First-principles data

rev-vdW-DF2 gives Ru(Me-amd)2(CO)2 adsorbed on Ru(0001) precovered with 7.5 O per nm² (1.59 nm² cell, Me-amd: N,N'-dimethylacetamidinate) a longest ruthenium-nitrogen bond length in the adsorbate of 2.19 Å, a longest ruthenium-carbon bond length in the adsorbate of 2.18 Å and a longest carbon-oxygen bond length in the adsorbate of 1.18 Å.